Calculated properties

We ran r²SCAN on rhombohedral VZrCN (R3m) (+1% [0001] uniaxial strain) and found that its density of states within about 0.2 eV of the Fermi level is 0.435 states/eV per atom, its mean Fermi velocity is 4.066 10⁵ m/s, its energy relative to the unstrained cell is 1.336 meV/atom and its uniaxial stress, positive in tension is 4.229 GPa.